crystal & case & method & remark & result \\
\hline
orthorhombic Pca2₁ ZrO₂ & (011)-oriented film under 0% epitaxial (biaxial) strain, coherent switching by the shift-across (SA) path through Pbcm & r2SCAN & the same calculation in r2SCAN+rVV10 missed its lab check; real films switch at far lower fields & intrinsic switching field from the maximum slope of the energy path, forward 14.7 MV/cm; intrinsic coercive field from the maximum slope of the switching path, backward 14.7 MV/cm \\
the first intermediate in the aqueous cleavage of the Si-N bond of Si(NH2)3-NH2 (a cluster model of silicon nitride) by acid hydrolysis with H3O⁺ & 1 further explicit water, etchant at 1 mol/L, associative path; at this point: adduct & ωB97M-V/SMD//B3LYP-D4 & - & Wiberg bond order between the central Si and the leaving N 0.46; IAO charge on the central Si atom 1.73 e; charge of the departing N atom in the intrinsic atomic orbital basis -0.77 e; Si-O Wiberg bond order (new bond) 0.34 \\
reaction Cu(dmap)2* + H* → Cu(dmap)* + Hdmap* on Al/Cu-terminated η2-CuAl(001) (axes b < c < a) & Hdmap: 1-dimethylamino-2-propanol, dmap: 1-dimethylamino-2-propoxide & optB88-vdW//rev-vdW-DF2 & this method puts whole depositions too far uphill & reaction energy relative to isolated adsorbed species, without coadsorbate interactions 0.58 eV \\
Ni/Cu(100) (single adatom, 3% biaxial compression) & - & PBEsol & the same calculation in r2SCAN+rVV10 missed its lab check on metal adatoms & atomic adsorption energy with respect to the isolated atom (negative means binding) -4.052 eV \\